Calculated properties

## non-crystalline HfO<sub>2</sub> with 6.7 surface OH groups per square nanometer, reaction O-H* + HfCpCl3 → O-Hf(C5H5)Cl2* + HCl (HfCpCl3 = trichloro(cyclopentadienyl)hafnium) at a full inhibitor layer of acetic acid (bound by AcOH + OH* → C2H3O2* + H2O; 6.7 per nm²), less one molecule per cell,, 1.19 nm² slab cell, gas phase at 10 Pa
transition-state theory on ωB97M-V//r2SCAN+rVV10 results
remark: not checked against measurements; a surface atom is drawn up, over an unknown barrier; from a constrained structure, not a true saddle; one patch of a glass that a learned potential made; with estimated vibrations
base-10 logarithm of the unimolecular rate constant from the adsorbed state in s⁻¹ at 250 °C: -10.5